Calculated properties

near-interfacial N-vacancy defect in a stack of hexagonal BN on single-layer MoS2, 1.8 Å into the h-BN from interface 1, at a site bonded to 3 B by HSE06+D3(BJ) (remark: one site in one model; shallow levels aren't counted) -> equilibrium defect charge for any Fermi-level position within the band gap of monolayer MoS2 1 e
O vacancy in the near-interface region of amorphous HfO2 on a single MoS2 layer, 1.1 Å into the amorphous HfO2 from interface 1 by r2SCAN+rVV10 (remark: one site in one model; shallow levels aren't counted; the defect moves or rebonds away from this site; a lower structure may be missing) -> equilibrium defect charge for any Fermi-level position within the band gap of monolayer MoS2 2 e